{"formula": "Rb2AgAmBr6", "sg": "C2/m", "xc": "r²SCAN+rVV10", "average volume per atom [Å^3/atom]": 34.2}